hybrid DFT (HSE06) run on Rh2AgCu3 in P4/mmm, no. 123 (remark: doubtful) finished: c44 = 80.41 GPa, Poisson's ratio from the Hill-averaged bulk and shear moduli = 0.364, longitudinal sound speed in the polycrystalline material = 4.423 km s⁻¹, polycrystalline transverse sound velocity = 2.047 km s⁻¹, θ_D^el = 287.0 K